DFT results

When an erbium dopant on a hafnium site (ErHf) in HZO (HfZrO$_4$) [P2$_1$, #4] (atomically ordered alloy) is calculated with HSE06 (remark: the host's gap may be too narrow; not checked against measurements; 4f levels left out), the (+/-) level relative to the valence band maximum is 0.81 eV and the (+/-) level's depth below the conduction band minimum is 4.92 eV.
We ran LAK on r²SCAN geometries on a Ga atom (neighbours O at 1.77, 1.81, 1.86 and 1.90 Å; nearest metal Ga at 2.82 Å; 5.41 Å from the defect) at an O vacancy holding one H (charge 0; as H on metal; the missing O was bonded to 3 Ga; nearest metals Ga at 1.5 Å, Ga at 2.0 Å, Ga at 3.0 Å, Ga at 3.2 Å and Ga at 3.3 Å) in Ga$_2$O$_3$ (amorphous) (remark: not checked against measurements; a learned potential made the glass; the isotropic part lacks core polarization; this form is never the stable one in HSE06) and found that its isotropic ⁶⁹Ga hyperfine interaction A$_{iso}$ is 55.6 MHz, its principal ⁶⁹Ga hyperfine coupling constant of smallest magnitude is 53.7 MHz, its intermediate-magnitude ⁶⁹Ga A-tensor principal component is 53.8 MHz and its principal ⁶⁹Ga HFCC (largest in magnitude) is 59.3 MHz.